Computed values

compound	space group	system	functional	result
trigonal CuNiPb2	#164	-	GAM	lowest optical phonon at the zone centre (negative if imaginary) 71.14 cm⁻¹
cubic Mn4OsTa	#216	-	r2SCAN	lowest optical phonon at the zone centre (negative if imaginary) 97.27 cm⁻¹
trigonal Hf3S3Se2Te	#156	-	r2SCAN+D3(BJ)	lowest optical phonon at the zone centre (negative if imaginary) 17.63 cm⁻¹
trigonal BaCo2F6	#162	+2.4% uniaxial strain parallel to [11-20]	HSE06	lowest optical phonon at the zone centre (negative if imaginary) 81.88 cm⁻¹
tetragonal Al2InLi3S6	#82	-	r2SCAN	lowest optical phonon at the zone centre (negative if imaginary) 61.63 cm⁻¹; mean electronic relative permittivity 4.221; long-wavelength refractive index (mean over directions) 2.055; birefringence (extraordinary less ordinary index) 0.046
PdNb2S4Se2	C2/m	-	rVV10	lowest optical phonon at the zone centre (negative if imaginary) 73.04 cm⁻¹
Cu3AlNi2	P3m1	on the lattice of Ru3AlNi2	PBEsol	lowest optical phonon at the zone centre (negative if imaginary) 66.08 cm⁻¹
rhombohedral AsB4N2P	#160	+1.6% uniaxial strain parallel to [11-20]	SevenNet-l3i5 (machine-learned potential)	lowest optical phonon at the zone centre (negative if imaginary) 136.7 cm⁻¹
cubic NScZr3	#221	-	HSE06	lowest optical phonon at the zone centre (negative if imaginary) 56.77 cm⁻¹
tetragonal CdIn2S4	#121	-	PBEsol	lowest optical phonon at the zone centre (negative if imaginary) 66.92 cm⁻¹
FePtNi10	C2/m	-	PBEsol	lowest optical phonon at the zone centre (negative if imaginary) 115.2 cm⁻¹
cubic Ba4O3	#215	-	MACE-MPA-0 (machine-learned potential)	lowest optical phonon at the zone centre (negative if imaginary) 68.51 cm⁻¹